Q: What does rigid-ion Morse (force field) give for Ba<sub>3</sub>TiO<sub>5</sub> in I4/mcm, #140 (at a pressure of 4 GPa)?
A: The mean atomic volume is 17 Å³ per atom.